First-principles data

[PBEsol+DMFT] CuAu-type NiPt, (100) biaxial strain, ε = +2.4%: largest lasting moment of a d shell in the paramagnet = 0.351 μB, largest instantaneous moment of a d shell = 1.068 μB, mass enhancement of the quasiparticles = 1.681
[PBEsol+DMFT] Co2PtNi in P4/mmm, (001) biaxial strain, ε = -0.8%: largest lasting moment of a d shell in the paramagnet = 1.180 μB, largest instantaneous moment of a d shell = 1.741 μB, mass enhancement of the quasiparticles = 2.870